Simulation summary

Q: What does PBEsol give for La₂AlRuSe₆ (P4/mmm) (remark: doubtful)?
A: The largest local spin magnetic moment μ_spin is 0.985 Bohr magnetons.